Computed values

r2SCAN meta-GGA run on tetragonal Au₄Cu₄In in I4/m finished: In NQCC (absolute value) = 63.4 MHz, highest In NQR frequency = 10.6 MHz
HSE06 hybrid DFT run on cubic C₃H₃MnNaO₆ in P2₁3 finished: largest absolute integrated magnetization in any Mn atomic sphere = 4.31 Bohr magnetons
HSE06 hybrid DFT run on K2LiMnBr5 in Cmc21 finished: largest absolute integrated magnetization in any Mn atomic sphere = 4.42 Bohr magnetons
r²SCAN+rVV10 run on monoclinic ordered CsHg₀.₅Cd₀.₅Br₃ in P2₁/c finished: principal EFG component V_zz at the Cs site = 2.28 ×10²¹ V/m², cesium electric field gradient (EFG) asymmetry parameter = 0.58, Cs NQCC (absolute value) = 0.189 MHz, highest Cs NQR frequency = 0.039 MHz, principal EFG component V_zz at the Cd site = 6.55 ×10²¹ V/m², cadmium electric field gradient (EFG) asymmetry parameter = 0.10
HSE06 hybrid DFT run on YMgGaS4 in Imma finished: computed band-gap energy = 1.39 eV
r2SCAN meta-GGA run on monoclinic Ca₄In₅Pt₂ in P2/m finished: interband contribution to ε_2 at 3 eV = 6.9, interband contribution to ε_2 at 5 eV = 4.2
r2SCAN meta-GGA run on orthorhombic tin monoxide in P2₁2₁2₁ finished: C11 = 39.1 GPa, C12 = 13.4 GPa, C13 = 18.5 GPa, C22 = 35.0 GPa, C23 = 20.1 GPa, C33 = 51.1 GPa
r2SCAN meta-GGA run on tetragonal AuGe₄Pt₃Y₂ in P-4m2 finished: (ρλ)_max (worst transport axis) = 19.6 ×10⁻¹⁶ Ω m²